La3Mg (I4/mmm)
functional: r²SCAN
La–La nearest-neighbor distance: 3.58 angstrom
minimum lanthanum–magnesium bond distance d_min: 3.58 angstrom

Fe2RhPt4Cu (P4mm)
functional: r²SCAN
minimum iron–platinum bond distance d_min: 2.65 angstrom
minimum platinum–copper bond distance d_min: 2.65 angstrom
minimum rhodium–platinum bond distance d_min: 2.73 angstrom